First-principles data

According to harmonic transition-state theory on rev-vdW-DF2, NH3* + O* → NH2* + OH* on Mo(321) (remark: this method missed its lab check on barriers; a lower minimum lies just before the saddle) has a log10 of the forward rate constant in s⁻¹ (200 °C, per site at unit coverages) of 6.6, a log10 of the forward rate constant in s⁻¹ (300 °C, per site at unit coverages) of 7.5 and a log10 of the forward rate constant in s⁻¹ (400 °C, per site at unit coverages) of 8.2.

At the binary-encounter-Bethe (BEB) theory on Hartree-Fock orbitals with an ωB97M-V threshold level, gaseous SiH3CH2SiH2Me (name: 1,3-disilabutane) (remark: not checked against measurements) shows a total electron-impact ionization cross section at 100 eV of 12.9 Å², a total electron-impact ionization cross section at 200 eV of 9.79 Å², a total electron-impact ionization cross section at 500 eV of 5.54 Å² and a total electron-impact ionization cross section at 1000 eV of 3.31 Å².

According to ωB97M-V//ωB97X-D3(BJ), gaseous GeMe2(NEt2) (name: (diethylamido)dimethylgermanium) (remark: not checked against measurements) has an adiabatic ionization energy of 5.57 eV.

At the r2SCAN on r2SCAN+rVV10 geometries level, intact adsorbed GaEt3 on Si(100)-(2×1) with every dimer capped by one OH and one H, the OH groups aligned on one side of the row (coverage 0.85 per nm²) shows a shift of the vacuum level by the adsorbate (relative to the adsorbate-free surface) of 0.39 eV.

At the ωB97M-V//ωB97X-D3(BJ) level, the gas-phase dissociative ionization e⁻ + Ru(chd)(CO) → Ru(CO)⁺ + chd + 2 e⁻ (chd: 1,3-cyclohexadiene) (remark: not checked against measurements; far from the other functionals) shows a thermochemical threshold energy at 0 K of 9.87 eV.

At the r2SCAN-D4//ωB97X-D3(BJ) level, the gas-phase ion-pair formation e⁻ + PH2(NHtBu) → PH(NHtBu)⁺ + H⁻ + e⁻ (remark: not checked against measurements) shows a thermochemical threshold energy at 0 K of 9.09 eV.

According to scalar-relativistic r2SCAN, the Co–Kr pair (neutral atoms, isolated) (lowest electronic state found, spin-unrestricted) (remark: spin-contaminated, so the true ground state's may differ) has a net number of unpaired spins (1.8 Å apart) of 1.

According to HSE06 (partly with r2SCAN force constants) + T-matrix and Boltzmann transport, zinc at an interstitial site (Zn_{i}) in GaN (charge +2, no free-carrier scattering, 1e20 defects/cm³, averaged over directions) (remark: the same calculation in r2SCAN missed its lab check on dopants that give free carriers; the defect's scattering is probably a little low) has a reduction of the lattice thermal conductivity at 300 K of 58 % and an added thermal resistivity at 300 K of 5.7 m K/kW.

At the r2SCAN level, an In atom (bonded to 4 O at 1.99 to 2.17 Å) in amorphous phase of In-Ga-Zn-O with 2:1:1 cation stoichiometry (defect-free, quenched sample 5) (remark: such values missed their lab check, which had only other elements; a learned potential made the glass) shows a quadrupole coupling C_Q of ¹¹⁵In of -279 MHz and a field-gradient asymmetry η of 0.58.

According to r2SCAN, an In atom (neighbours O at 2.12, 2.12, 2.19 and 2.20 Å; H at 1.81 Å; nearest metal Zn at 3.21 Å; 1.81 Å from the defect) at an O vacancy holding two H (charge 0; as two H on metals; the missing O was bonded to 3 Ga; nearest metals Ga at 1.6 Å, Ga at 2.1 Å, Ga at 2.8 Å, Ga at 2.9 Å and Zn at 3.3 Å) in melt-quenched amorphous InGaZnO4 (quench rate 3 K/ps) (remark: such values missed their lab check, which had only other elements; a learned potential made the glass; includes a lasting rearrangement of the glass) has a quadrupole coupling C_Q of ¹¹⁵In of 214 MHz and a field-gradient asymmetry η of 0.74.

According to CCSD(T)//ωB97X-D3(BJ), the gas-phase dissociative electron attachment e⁻ + SiMe2(iPr) → SiMe(iPr) + CH3⁻ (remark: not checked against measurements) has a thermochemical threshold energy at 0 K of 2.62 eV.

At the r2SCAN+rVV10 level, atomic Cl adsorbed on TiN(111), with a full layer of O in the places of the next N, and H on one O in three (coverage 1.08 per nm²) (remark: an idealized termination; a bond of the surface opens) shows a deformation energy of the surface of 2.64 eV, an interaction energy of the deformed adsorbate and surface of -5.46 eV, a nonlocal dispersion term of the adsorption energy of 0.00 eV, a zero-point energy change on adsorption of 0.03 eV and a highest harmonic wavenumber of the adsorbate of 463 cm-1.

According to HSE06 ΔSCF, the mean line of the regular Al atoms inside the amorphous Al2O3 in a stack of Al2O3 on (0001) Al0.25Ga0.75N (remark: one small model of the interface; the glass has partly ordered; the frozen core made Al's shifts 12% off in test molecules; includes this model's interface dipole) has a core-level Al 2p binding-energy shift (relative to the mean line inside the Al0.25Ga0.75N) of 1.28 eV.

According to DD-PBE0 + transition-state theory with r2SCAN prefactors, hydrogen interstitial (H_i) in amorphous In-Ga oxide with In:Ga = 1:5 (180-atom sample no. 2) (remark: a learned potential made the glass; the activation energy is too high, to judge by measurements) has a log10 of the defect's diffusivity in cm²/s (charge +1, at 100 °C) of -19.0, a log10 of the defect's diffusivity in cm²/s (charge +1, at 200 °C) of -15.5, a log10 of the defect's diffusivity in cm²/s (charge +1, at 300 °C) of -13.3 and a log10 of the defect's diffusivity in cm²/s (charge +1, at 400 °C) of -11.7.

At the transition-state theory with Eckart tunneling on r2SCAN-D4//ωB97X-D3(BJ) level, the O-transfer channel of the gas-phase MoO3 + CO reaction leading to MoO2 + CO2 (remark: the same calculation in ωB97M-V missed its lab check on rates; in ωB97M-V at 300 °C it's limited by the products' separation, so only an upper bound; part of the path wasn't followed, so the barrier may be higher; needs a change of spin, so may be far slower; overstated, as the saddle lies below the reactants; the pair may be trapped as a complex) shows a log10 of the rate constant in cm³ molecule⁻¹ s⁻¹ (100 °C, singlet path, high-pressure limit) of -11.8, a log10 of the rate constant in cm³ molecule⁻¹ s⁻¹ (200 °C, singlet path, high-pressure limit) of -11.2, a log10 of the rate constant in cm³ molecule⁻¹ s⁻¹ (300 °C, singlet path, high-pressure limit) of -10.8 and a log10 of the rate constant in cm³ molecule⁻¹ s⁻¹ (400 °C, singlet path, high-pressure limit) of -10.5.

At the r2SCAN level, an O atom (of a hydroxyl; neighbours In at 2.14 Å (which has 5 O), In at 2.22 Å (6 O); H at 0.974 Å; 0.97 Å from the defect) at interstitial H (charge -1; as a hydroxyl; nearest metals In at 2.6 Å, In at 2.7 Å, In at 3.0 Å, Zn at 3.0 Å and In at 3.2 Å) in amorphous phase of In-Ga-Zn-O with 4:2:3 cation stoichiometry (remark: such values missed their lab check; a learned potential made the glass; metals trap two of the electrons, and in HSE06 such forms are almost never as stable as charge +1) shows a quadrupole coupling C_Q of ¹⁷O of -5.88 MHz and a field-gradient asymmetry η of 0.42.

At the DD-PBE0 on HSE06 geometries level, yttrium at the silicon position (Y_{Si}) in beta-Si3N4 in P6_3/m, no. 176 (charge -2, spin 1/2, about Cs symmetry, nucleus: Si with 4 N at 1.71 to 1.74 Å, 4.63 Å from the atom with the most spin) (remark: this charge is never the stable one; the isotropic part lacks core polarization) shows an isotropic ²⁹Si hyperfine coupling a of -98.6 MHz and an axial ²⁹Si hyperfine coupling b (A∥ = a + 2b) of -5.05 MHz.

At the r2SCAN with HSE06 band edges + a polaron self-interaction correction level, yttrium at the germanium position (Y_{Ge}) in α-quartz GeO2 (in the growth that favours it most, with chemical potentials relative to the elements of -8.78 eV for Y and -3.08 eV for Ge) (remark: not converged with the cell's size; not checked against measurements) shows a formation energy with Fermi level at valence band top (charge 0) of 3.72 eV.

At the one-shot HSE06 on r2SCAN+rVV10 orbitals and geometries level, an unsupported (101) slab of rutile TiO2 (space group P42/mnm) containing 7 cation layers (bare) (remark: not checked against measurements; one-shot gaps come out too wide in this compound; the k-mesh can miss a band edge) shows an electron affinity (mean of both faces) of 3.70 eV and a calculated band gap (counting any surface states) of 3.93 eV.

According to HSE06, an adsorbed selenium atom on freestanding single-layer WSe2 (2H phase) under a biaxial tensile strain of 4% (remark: not checked against measurements) has a formation energy when neutral (from solid Se) of 1.37 eV, a formation energy when neutral (W-rich) of 2.27 eV and a formation energy when neutral (Se-rich) of 1.37 eV.

At the PBEsol on r2SCAN+rVV10 geometries level, rutile-type TiO2 with 1 Si substituted for Ti per 8 formula units ((110) film at +2% biaxial strain, space group C2, the ideal rutile cell's axes a ≤ b) (remark: this method missed its lab check; for one orientation of the dopants) shows an optical permittivity along a of 6.73, an optical permittivity along b of 6.73 and an optical permittivity along c of 8.10.

According to LAK on r2SCAN geometries, a Zn atom (bonded to 4 O at 1.94 to 2.09 Å) (the higher in coupling of 2 such) in amorphous In-Zn-O with In:Zn = 1:1 (defect-free, quenched sample 1) (remark: such values missed their lab check; a learned potential made the glass) has a quadrupole coupling C_Q of ⁶⁷Zn of 27.6 MHz.

According to HSE06, a near-interface O vacancy with incorporated NH in model 2 of the a-SiO2/a-InGaZnO4 stack (0.5 Å into the amorphous InGaZnO4 from interface 1) (remark: one site in one model; the passivant doesn't stay bonded at the defect; this method missed its lab check) has an isotropic N-14 hyperfine coupling of the atom with the most spin (charge state +3) of 29.5 MHz.

At the r2SCAN + Landauer transport level, the Σ11 (441)/(-2-25)[1-10] asymmetric tilt grain boundary in fcc Al (remark: this method missed its lab check; a lower structure may exist) shows a specific resistance of 0.421 fΩ m², a mean electron reflection probability (incident from the (441) grain) of 35.8 %, a mean electron reflection probability (incident from the (-2-25) grain) of 38.4 % and a Landauer conductance per area of 0.8803 ×10¹⁵ S/m².

According to rev-vdW-DF2, an ordered monolayer of the phosphonic acid C12H27O3P (R-PO(OH)2 → RPO3H* + ½ H2, R = dodecyl) on Cu(111) (clean surface) (4.55 molecules per nm², 1 per cell) has a number of gauche bonds in the tails of 0 per cell, a mean number of bonds to the surface of 3 per molecule and a mean bond length from the molecule's O to the surface's Cu of 2.18 Å.

According to scalar-relativistic PBE0, the F–Lu pair (neutral atoms, isolated) (lowest electronic state found, spin-unrestricted) (remark: unlike r2SCAN's) has a net number of unpaired spins (0.45 Å apart) of 2, a net number of unpaired spins (0.5 Å apart) of 2, a net number of unpaired spins (0.6 Å apart) of 2 and a net number of unpaired spins (0.7 Å apart) of 2.

At the r2SCAN level, an O atom (bonded to 3 In and 1 Zn; 3.57 Å from the defect) at interstitial H (charge +1; as a hydroxyl; nearest metals Ga at 2.6 Å, In at 2.6 Å, Ga at 2.7 Å, In at 2.8 Å and In at 3.0 Å) in amorphous phase of In-Ga-Zn-O with 2:3:1 cation stoichiometry (remark: not checked against measurements; a learned potential made the glass; without the cell's charged background, about 0.2 eV higher per unit of positive charge; with the core hole its sign may differ) shows an initial-state O 1s binding-energy shift (relative to its element's mean in the defect-free film) of 0.09 eV and an initial-state O 1s binding-energy shift (relative to the same atom without the defect) of 0.38 eV.

At the ωB97M-V/C-PCM//B3LYP-D4 level, the aqueous-phase Si-H cleavage reaction between HF and the Si(SiH3)(SnH3)(OH)-H cluster representing SiGeSn (3 further explicit waters, etchant at 1 mol/L, associative path) (remark: this method missed its lab check) shows a Gibbs energy of the reactant complex relative to the separated reactants (25 °C) of 23.7 kJ/mol, a Gibbs energy of the first transition state relative to the separated reactants (Si-F forms and 2 H transfers, 25 °C) of 62.9 kJ/mol, a Gibbs energy of the intermediate relative to the separated reactants (adduct, 25 °C) of 50.1 kJ/mol, a Gibbs energy of the second transition state relative to the separated reactants (Si-H breaks and H transfer, 25 °C) of 74.4 kJ/mol and a Gibbs energy of the product complex relative to the separated reactants (25 °C) of -71.5 kJ/mol.

At the B2GP-PLYP-D3(BJ)//ωB97X-D3(BJ) level, the polar dissociation of an isolated Ta(O)H molecule to TaH⁺ and O⁻ by electron impact (remark: not checked against measurements; a ground state's spin is unsure) shows a thermochemical threshold energy at 0 K of 14.02 eV.

According to r2SCAN + Kubo-Greenwood on PBEsol geometries, random substitution of aluminum by molybdenum in Mo3Al in Pm-3n, no. 223 (6.2 per 100 lattice sites, or 25% of the Al sites, atoms at rest, averaged over directions) (remark: not checked against measurements) has a residual resistivity of 91.1 μΩ cm and a residual resistivity per defect concentration of 15 μΩ cm per % of sites.

At the r2SCAN level, B on Hf's site in monoclinic HfO2 in P21/c shows a unpaired electrons (charge +3) of 0.0, a unpaired electrons (charge 0) of 1 and a unpaired electrons (charge -1) of 0.0.

At the r2SCAN+rVV10 level, one Ne atom in amorphous organosilicate dielectric (SiCOH) with a CH2 bridge fraction of 0.25 (model composition Si32C16O48H32) (at one cell's bottleneck, in a ring of 7 Si and 7 O atoms, centred 2.46 Å from the nearest atom of the undisturbed glass, closest contact Ne to O 2.57 Å) (remark: not checked against measurements; the glass is a bond-switching model) shows a barrier to permeation (highest point of the easiest path through the glass, relative to the free gas) of 0.07 eV, a barrier to diffusion (highest point of the easiest path through the glass, relative to the lowest site) of 0.21 eV and a zero-point correction to the barrier to permeation of 0.02 eV.